Computed values

PBEsol run on PNbS4 (#82), -1% biaxial strain in the (001) plane finished: lattice constant a = 5.532 Å, lattice constant c = 9.558 Å, density = 2.862 g/cm³, mean distance to the nearest neighbour = 2.165 Å, shortest distance from P to its first shell of neighbours = 2.136 Å, longest distance from P to its first shell of neighbours = 2.136 Å
PBE run on VNBr (#164), on the lattice of TaNBr finished: density of states within about 0.4 eV of the Fermi level = 0.687 states/eV per atom, spin polarisation near the Fermi level = 58.61 %, largest spin moment on one atom = 1.152 μB